[SCAN+rVV10] tetragonal GaKTe2 (space group I4/mcm, No. 140): mean atomic volume = 31.5 Å3/atom